DFT results

near-interfacial V_O defect with one S atom added, a-HfO$_2$ on a-In$_2$O$_3$, in the amorphous HfO$_2$, 0.0 Å away from interface 1 by HSE06 hybrid DFT (remark: one site in one model; one charge is only metastable; the defect moves or rebonds away from this site; includes a wider rearrangement of the stack; an unsure charge correction; its depth differs with its charge; this method missed its lab check) → ε(+4/+3) − E$_{VBM}$, a-In$_2$O$_3$ 3.19 eV